RPBE predicts that 5-atom Ni cluster on clean W2N(001) in the tetragonal β-Mo2N structure type (lowest form found, unreacted with the surface) (remark: the same calculation in r2SCAN+rVV10 missed its lab check; rests on an intact structure that is metastable against reacting with the surface; the surface is metastable, as it has a lower form) has a per-atom dissociation energy of the supported cluster into isolated adatoms of 0.09 eV, a single-atom removal energy, referenced to an isolated adatom on the surface of 0.57 eV, an E/atom above the bulk metal of 0.13 eV, an average binding energy per atom of the supported cluster, free-atom reference (positive = bound) of 4.00 eV and a reaction energy for dissociation into adsorbed fragments of 3 and 2 atoms of 1.00 eV.